DFT results

Compound & Space group & Functional & Calculated onset above band gap [eV] & Onset of direct absorption at 10 per μm [eV] & Direct absorption at 589 nm [per μm] & Efficiency of an ideal solar cell 0.5 μm thick by direct absorption [%] \\
\hline
AgPtGaO$_4$ & Imma & r2SCAN shifted to the HSE06 gap & 0.53 & 2.98 & 0.00 & 7.3 \\
RbMg$_3$CdSb$_3$ & Pmm2 & r2SCAN+rVV10 shifted to the HSE06 gap & 0.38 & 2.37 & 3.4 & 23.5 \\